compound & symmetry & case & functional & remark & result & measured \\
\hline
Ti2NbPt & Fm-3m & - & PET-OMat-S (machine-learned potential) & - & ΔHf -0.55 eV atom⁻¹ & - \\
Ge2GaSbTe5 & Cm & - & GGA-PBEsol & - & calculated min. direct gap 0.371 eV & - \\
SnSiO4 & Pmma & on the lattice of GeSiO4 & SCAN & - & electron band mass 0.62 m_e & - \\
GeSi2N4 & P21/m & (010) biaxial strain, ε = -1% & HSE06@PBE & - & calculated band gap Eg 5.33 eV & - \\
Ag7In3 & P3m1 & - & GGA-PBE & doubtful: the k-mesh, or the interpolation on it, may be too coarse & cell length a 3.053 Å; c 25.14 Å; density 8.995 g/cm^3; average distance from each atom to its closest neighbor 2.963 Å; shortest bond length from In to its first coordination sphere 3.049 Å; distance from indium to the furthest atom in its first coordination sphere 3.755 Å & - \\
KScTi2O6 & P4/mmm & - & GGA-PBE & - & mean atomic volume 11.6 Å³ per atom & - \\
B2 RuAl & Pm-3m & - & PET-OMAD-S (machine-learned potential) & without LO-TO splitting & highest phonon wavenumber at q = 0 (without LO–TO splitting) 317 cm-1 & - \\
Ga4TeSe3 & P3m1 & -2.25% uniaxial deformation along [1-100] & HSE06@PBE & - & calculated min. direct gap 1.084 eV & - \\
Pb2TiHfO6 & Amm2 & - & r²SCAN & - & mh* (harmonic average over directions) 0.577 m_e & - \\
FeCoNi & I4mm & at a pressure of 4 GPa & GGA-PBE & - & calculated band gap Eg 0.00 eV & - \\
W2PtNi & Pmmm & - & EAM (force field) & without LO-TO splitting & highest phonon wavenumber at q = 0 (without LO–TO splitting) 213 cm-1 & - \\
TaNbN2 & P-6 & - & GGA-PBE & - & cell length a 5.231 Å; c 5.831 Å; density 10.88 g/cm^3; average distance from each atom to its closest neighbor 2.088 Å & - \\
Ni3Cu3Sn2 & Pmm2 & - & SevenNet-0 (machine-learned potential) & - & isotropic shear modulus μ (Hill approximation) 26.83 GPa; isotropic Young's modulus in the Voigt–Reuss–Hill (VRH) scheme 75.69 GPa & - \\
MnFePtNi & Pmmm & +2.4% [100] uniaxial strain, lateral dimensions fixed & r²SCAN & - & D(E) averaged from about 0.2 eV below to about 0.2 eV above EF 0.507 states/eV per atom; average band velocity magnitude at EF 4.850 10⁵ m/s; degree of spin polarisation around EF -41.22 %; maximum site-projected spin moment 3.866 μ_B & - \\
BN & Fmm2 & -1% uniaxial deformation along [010] & rev-vdW-DF2 & - & lowest q = 0 optical phonon frequency ν_opt (minus sign if imaginary) 741.4 cm-1 & - \\
Ba3ZrHf2O9 & P4/mmm & - & GGA-PBE & - & calculated band gap Eg 3.31 eV & - \\
wurtzite AlSb & - & - & GW (G0W0 from PBEsol) & - & calculated min. direct gap 1.609 eV & AlSb (zincblende, F-43m): smallest direct gap 2.22 eV (298 K, electroreflectance) \\
Sc3LuN & Pm-3m & using the Sc3InN cell parameters & WC & - & D(E) averaged from about 0.2 eV below to about 0.2 eV above EF 1.401 states/eV per atom & - \\
CdMnO2 & R-3m & +1.2% biaxial strain in the (0001) plane & GGA-PBE & - & calculated band gap Eg 0.00 eV & - \\
MoFeGa2Ge2 & P-4m2 & - & LDA & - & cell length a 3.973 Å; c 5.766 Å; density 7.962 g/cm^3; average distance from each atom to its closest neighbor 2.492 Å; shortest bond length from Fe to its first coordination sphere 2.549 Å; distance from iron to the furthest atom in its first coordination sphere 2.810 Å & - \\
zinc-blende AlP & F-43m & +0.8% biaxial strain in the (001) plane & r²SCAN & - & mh* (harmonic average over directions) 0.422 m_e; ΔE vs. the undeformed cell 1.125 meV atom⁻¹; mean in-plane stress σ∥ (positive = tensile) 1.099 GPa & - \\
Sr2TiRuO6 & P4/mmm & at a pressure of 2 GPa & r²SCAN & doubtful & degree of spin polarisation around EF -88.69 %; maximum site-projected spin moment 1.102 μ_B & - \\
Ni & Im-3m & - & GGA-PBE & - & magnetic moment per atom 0.58 μB per atom & Ni (bcc, Im-3m): saturation moment per atom 0.52 μB (film under 3.5 nm thick on GaAs(001)) \\
ScInN2 & P4/mmm & -0.5% uniaxial deformation along [110] & GGA-PBEsol & without LO-TO splitting & highest phonon wavenumber at q = 0 (without LO–TO splitting) 505 cm-1 & - \\